Computed values

## HfSi2O6 (C222)
PBE results
remark: doubtful
hole effective mass (harmonic mean over directions): 1.998 m₀

## Ca$_2$HfSnO$_6$ (Amm2)
WC results
remark: doubtful
hole effective mass (harmonic mean over directions): 1.598 m₀

## Cd$_4$PTe$_2$Br (Pmm2)
GLLB-SC results
hole effective mass (harmonic mean over directions): 0.368 m₀

## wurtzite SiC, +0.75% shear strain between [1-100] and [0001]
PBE results
hole effective mass (harmonic mean over directions): 0.709 m₀
total energy per atom referenced to zero strain: 0.280 meV atom⁻¹
shearing stress: 1.137 GPa
observed: unstrained SiC (4H, P63mc): hole mass 1 m_e (density-of-states)

## Mg$_3$SnGe$_2$Si$_2$N$_8$ (P1)
PBE results
remark: doubtful
hole effective mass (harmonic mean over directions): 1.119 m₀

## BiScO$_3$ (Pnma)
PBEsol results
remark: doubtful
hole effective mass (harmonic mean over directions): 1.035 m₀

## ordered MoSe$_{0.5}$S$_{1.5}$, 2D sheet, +2.4% uniaxial strain along a shortest lattice vector
GLLB-SC results
remark: doubtful
hole effective mass (harmonic mean over directions): 0.567 m₀

## Ca2BiNbO6 (I4/m)
PBEsol results
hole effective mass (harmonic mean over directions): 0.441 m₀

## YSc3In2N6 (Cm), -2.25% uniaxial strain along [100], other dimensions held
PBE results
remark: doubtful
hole effective mass (harmonic mean over directions): 0.591 m₀

## La$_4$CuAlO$_8$ (C2/m), -2.4% biaxial strain in the (010) plane
PBE+U results
remark: doubtful
hole effective mass (harmonic mean over directions): 2.233 m₀

## In3GaSe4 (P3m1)
PBE+D3(BJ) results
hole effective mass (harmonic mean over directions): 0.122 m₀

## ordered Sr$_{0.5}$Ca$_{0.5}$SnO$_3$ (Fm-3m)
rSCAN results
remark: doubtful
hole effective mass (harmonic mean over directions): 1.029 m₀

## SiGe5N8 (Pm), -0.75% biaxial strain in the (001) plane
r2SCAN results
remark: doubtful
hole effective mass (harmonic mean over directions): 4.540 m₀

## NaLaTi$_2$O$_6$ (P4/mmm)
r2SCAN results
remark: doubtful
hole effective mass (harmonic mean over directions): 1.394 m₀

## NaAgCl$_2$ (P-3m1), -2.25% biaxial strain in the (0001) plane
PBEsol results
remark: doubtful
hole effective mass (harmonic mean over directions): 1.339 m₀

## clinoenstatite (MgSiO3) (P21/c), +0.8% biaxial strain in the (010) plane
r2SCAN results
remark: doubtful
hole effective mass (harmonic mean over directions): 6.225 m₀